Simulation summary

Compound & Symmetry & System & Functional & Remark & Result \\
\hline
rhombohedral AlLaO₃ & - & Mg replacing Al adjacent to an Al-site vacancy, q = -2 & r2SCAN meta-GGA & - & mean Bader charge on 2 La atoms at 4.5 Å from the defect centre 2.15 e \\
La interstitial in a-MgAl₂O₄ & - & charge q = +3, average of all cells & r2SCAN meta-GGA & a learned potential made the glass & QTAIM charge of La at the start of migration 2.21 e; total magnetic moment in the initial state of migration 0.0 Bohr magnetons; nearest-neighbor distance of La in the initial state of migration 2.41 Å; strain energy of the amorphous host at the initial state of the hop 4.50 eV \\
tetragonal IrO₂ & P4₂/mnm, no. 136 & La diffusing by the vacancy mechanism, occupying the Ir lattice site, associated with a missing Ir atom & r2SCAN meta-GGA & a structure wasn't relaxed in its final electronic state & Bader charge on La in the most stable configuration 2.18 e; magnetic moment of the lanthanum atom in the minimum-energy configuration 0.03 Bohr magnetons; relaxation volume Ω_rel of the lowest-energy state 8.2 Å³; shortest La–O interatomic distance in the most stable configuration 2.18 Å \\
tetragonal MoSi₂ & I4/mmm, no. 139 & La replacing Mo & r2SCAN meta-GGA & - & net Bader charge of lanthanum 0.87 e; local magnetic moment on La 0 Bohr magnetons; relaxation volume 23.0 Å³; closest La-Si contact 2.75 Å; closest La-Mo contact 3.16 Å \\
La interstitial in a-W₃₆Si₁₄N₅₀ & - & initial guess: largest voids, structure relaxed, mean across sites & r2SCAN meta-GGA & a learned potential made the glass & La Bader charge in the transition state for the lowest-barrier migration hop 1.86 e; volume of the Bader basin of La at the easiest hop's saddle 19.1 Å³; La magnetic moment at the saddle point of the easiest hop 0 Bohr magnetons; d_min(La–X), X = any atom, at the lowest-energy-barrier saddle point 2.33 Å \\